{"formula": "orthorhombic NbWMo₆", "sg": "Pmmm", "case": "uniaxial strain ε = +3.6% along [100]", "xc": "MACE-MPA-0 (machine-learned potential)", "V/N [A^3/atom]": 16.3}
{"formula": "orthorhombic TiMo₂TaSe₈", "sg": "Pmm2", "xc": "rVV10", "N(E) within ~0.4 eV of E_F [states/eV per atom]": 0.569}
{"formula": "rhombohedral Mo₂As₂O", "sg": "R3̄m", "case": "uniaxial strain ∥ [0001]: +3%, transverse dimensions constant", "xc": "PBE", "theoretical energy gap [eV]": 0.00}
{"formula": "GeBiSbTe4", "case": "sheet, +1% biaxial strain in its plane", "xc": "PBE", "mean nearest-neighbour (NN) spacing [Å]": 3.020, "thickness t measured between outermost atomic centres [Å]": 11.15, "shortest Sb–X distance (X in the first shell) [Å]": 3.035, "maximum first-shell Sb–neighbour separation r_max [Å]": 3.205}
{"formula": "monoclinic Rb₄Pd₃Ni₃S₈", "sg": "C2", "case": "(001) plane strained biaxially by +2%, remaining dimensions unchanged", "xc": "PBEsol", "remark": "doubtful", "electron band mass [m0]": 1.10}
{"formula": "LaCuOS", "sg": "P4/nmm", "case": "+2% biaxial strain in the (001) plane", "xc": "PET-OMAD-S (machine-learned potential)", "strain energy per atom [meV per atom]": 5.833, "average in-plane stress (tensile positive) [GPa]": 2.945}
{"formula": "rhombohedral TiTaCN", "sg": "R3m", "xc": "LDA", "N(E) within ~0.2 eV of E_F [states/eV per atom]": 0.316, "mean Fermi speed [10⁵ m/s]": 7.049}
{"formula": "wurtzite-stannite Cu₂MnGeS₄", "case": "+1.5% shear, axes [001] and [100]", "measured": "unstrained Cu2MnGeS4 (Pmn21): band gap = 2.21 eV", "xc": "PBE", "theoretical energy gap [eV]": 0.27}
{"formula": "orthorhombic PtCoSi₂", "sg": "Pmc2₁", "xc": "PET-OMat-S (machine-learned potential)", "ΔE_f [eV/atom]": -0.62}
{"formula": "NaLiCu2O4", "sg": "P-1", "case": "+1% biaxial strain in the (010) plane", "xc": "PBE", "strain energy per atom [meV per atom]": 0.588, "average in-plane stress (tensile positive) [GPa]": 1.114}
{"formula": "monoclinic ZrPtS₄", "sg": "P2/m", "case": "uniaxial strain ε = +3% along [010]", "xc": "PBE+D3(BJ)", "electron band mass [m0]": 0.46}
{"formula": "orthorhombic Al₂ZrO₅", "sg": "Cmcm", "case": "(001) biaxial strain, ε = +2%", "xc": "r²SCAN", "V/N [A^3/atom]": 11.4}